DFT results

crystal  symmetry  system  functional  result
hcp Hf  -  +4.5% shear, axes [0001] and [11-20]  DFT (PBEsol)  density of states within about 0.2 eV of the Fermi level 0.823 states/eV per atom; mean Fermi velocity 3.732 10⁵ m/s; Drude plasma energy (mean over directions) 4.197 eV; resistivity times mean free path, ρλ (mean over directions) 13.39 10⁻¹⁶ Ω m²; energy relative to the unstrained cell 7.903 meV/atom; shear stress 2.409 GPa
C2 Hf1 Ta1  R-3m  -  rev-vdW-DF2  density of states within about 0.2 eV of the Fermi level 0.272 states/eV per atom; mean Fermi velocity 7.578 10⁵ m/s